Simulation summary

When the point defect Ga<sub>Hf</sub><sup>×</sup> in MgHf<sub>2</sub>Ga<sub>9</sub> in P4/mmm (24-atom supercell, elemental reference states) is calculated with DFT-HSE06 (remark: doubtful: it includes the strain energy of another functional's geometry), the formation energy is 1.98 eV.

We ran DFT (LDA) on the point defect V<sub>Tl</sub><sup>×</sup> (next to 3 Cl and 1 S) in Tl<sub>3</sub>SCl in C2/m (30-atom supercell, elemental reference states) (remark: doubtful: it includes the strain energy of another functional's geometry) and found that its formation energy is 0.82 eV.

When the point defect V<sub>Si</sub><sup>×</sup> (site 4 of 4) in RuCo<sub>7</sub>Si<sub>8</sub> in R3 (32-atom supercell, elemental reference states) is calculated with DFT-r2SCAN, the formation energy is 1.80 eV.

When a neutral O vacancy (next to 1 Pb and 1 Ti) in Ba3Ti2PbO9 in P-3m1 (30-atom cell, from the pure elements) is calculated with optB88-vdW (remark: doubtful: it includes the strain energy of another functional's geometry), the formation energy is 1.99 eV.

We ran DFT-PBEsol on a neutral Zn vacancy in Pd5Zn in P-62m (36-atom cell, Pd-rich) and found that its formation energy is 1.71 eV.

We ran DFT-PBEsol on a neutral fluorine vacancy defect (3-fold site) in trigonal CsRbHgF6 in #156 (27 atoms per supercell, pure elements as reference) (remark: doubtful: the cells may differ in a second way, such as a distortion that only some of them made, so their differences needn't come from the stated change) and found that its formation energy is 0.43 eV.

We ran DFT-r2SCAN on the point defect V<sub>Al</sub><sup>×</sup> in ordered In<sub>0.5</sub>Al<sub>0.5</sub>As<sub>0.5</sub>Sb<sub>0.5</sub> in P3m1 (36-atom supercell, elemental reference states) (remark: doubtful) and found that its formation energy is 3.06 eV.

When the point defect N<sub>i</sub><sup>×</sup> in Ir<sub>3</sub>CuAl<sub>4</sub> in P4/mmm (32-atom supercell, elemental reference states) is calculated with SOGGA (remark: doubtful: it includes the strain energy of another functional's geometry), the formation energy is 0.64 eV.